Calculations on Ti3InN (Pm-3m) (+1.2% biaxial strain in the (111) plane) with WC yield a calculated band gap of 0.00 eV.